| formula | space group | case | method | remark | result |
|---|---|---|---|---|---|
| monoclinic AsSeCl | C2/m, #12 | neutral missing selenium atom (v_Se), 36-atom supercell, referenced to the pure elements | PET-OMAD-S+D3(BJ) (machine-learned potential) | - | formation energy 1.40 eV |
| TiTaWAl | F-43m | - | PBEsol | - | mean Fermi velocity 2.007 10⁵ m/s; shear modulus (Hill average) 61.50 GPa; Young's modulus (Hill average) 166.6 GPa; elastic constant C11 234.1 GPa; elastic constant C12 169.2 GPa; elastic constant C44 94.21 GPa |
| tetragonal calcium lanthanum telluride Ca6LaTe8 | I4/mmm, #139 | neutral interstitial tellurium (Te_i), 30-atom supercell, referenced to the pure elements | r2SCAN | doubtful: a missing or small moment may come from starting with too little spin, or none | formation energy 0.61 eV |
| marcasite-type RuN2 | - | - | r2SCAN | - | volume 9.0 Å³ per atom |
| Ti3Cu2O | P4132 | (001) surface, 5.0 Å film | r2SCAN | - | density of states within about 0.2 eV of the Fermi level 0.919 states/eV per atom |
| tetragonal Ti-Ru-Ni compound Ti4RuNi3 | P4/mmm, #123 | - | HISS | - | density of states within about 0.4 eV of the Fermi level 0.750 states/eV per atom |
| tetragonal Co-Al compound Co3Al | I4/mmm, #139 | - | PBEsol | - | spin polarisation near the Fermi level -63.57 %; shear modulus (Hill average) 74.35 GPa; Young's modulus (Hill average) 198.9 GPa; largest spin moment on one atom 1.706 μB; Poisson's ratio (Hill average) 0.337; longitudinal speed of sound in a polycrystal 6.269 km/s |
| tetragonal Y-Ti-Rh compound YTi2Rh2 | I4/mmm, #139 | (100) face, d_slab = 6.3 Å | PBEsol | - | work function 3.93 eV |
| rhombohedral InGaSSe2 | R3m, #160 | - | r2SCAN+rVV10 | doubtful: it includes the strain energy of another functional's geometry | formation energy -0.74 eV per atom |
| monoclinic Ag-Au-Sn compound Ag2AuSn4 | C2/m, #12 | - | PBEsol | - | theoretical band gap 0.00 eV |
| trigonal ordered In0.75Al0.25As | P3m1, #156 | (11-20) face, d_slab = 6.3 Å | optPBE-vdW | doubtful: it includes the strain energy of another functional's geometry | surface energy 0.56 J/m² |
| tetragonal Na3SbS4 | - | (001) face, d_slab = 10.8 Å | r2SCAN | - | ionization energy 6.47 eV |